Computed values

* interstitial hydrogen close to the interface of o-Hf0.5Zr0.5O2(100) with amorphous Al2O3, 1.4 Å from interface 1 in a-Al2O3, bonded to 1 O for q = +1 and to 1 Hf + 1 Zr for q = -1: hybrid DFT (HSE06) (remark: one site in one model; the H stays a proton, with its electrons on the stack's own atoms; this method missed its lab check) a_iso (91Zr, atom with the most spin, q = 0) 19.2 MHz
* an O vacancy with added H near the interface of amorphous ZrO2 on amorphous Al2O3, 0.1 Å into the amorphous Al2O3 from interface 1: hybrid DFT (HSE06) (remark: one site in one model; this method missed its lab check) a_iso (91Zr, atom with the most spin, q = 0) -42.1 MHz